monoclinic ZrO2 (P21/c, No. 14), La substituting for Zr, charge +1, spin 1, about C1 symmetry, nucleus: Zr with 7 O at 2.03 to 2.45 Å, 2.06 Å from the atom with the most spin / r2SCAN on HSE06 geometries (remark: a lower, rearranged state exists; the isotropic part lacks core polarization; in a test radical the isotropic part was over 25% off the all-electron value) / ⁹¹Zr anisotropic hyperfine coupling constant b (A∥ = a + 2b): 0.38 MHz
monoclinic HfZrO4 (Pc, No. 7), Al substituting for Zr, polar orthorhombic phase, Hf and Zr in alternate (001) planes, charge +1, spin 1, about C1 symmetry, nucleus: Zr with 7 O at 2.00 to 2.51 Å, 2.51 Å from the atom with the most spin / r2SCAN on HSE06 geometries (remark: a lower, rearranged state exists; the isotropic part lacks core polarization; in a test radical the isotropic part was over 25% off the all-electron value) / ⁹¹Zr anisotropic hyperfine coupling constant b (A∥ = a + 2b): -0.17 MHz